First-principles data

When the fourth intermediate in the aqueous cleavage of the Si-N bond of Si(NH2)2F-NHSiH3 (a cluster model of silicon nitride) by HF (4 further explicit waters, etchant at 1 mol/L, associative path; at this point: adduct) is calculated with B3LYP-D4/C-PCM, the Si-N bond distance (bond to the leaving group) is 1.939 Å, the interatomic distance between Si and O in the new bond is 1.724 Å and the angle between the newly formed bond and the leaving-group bond is 93 degrees.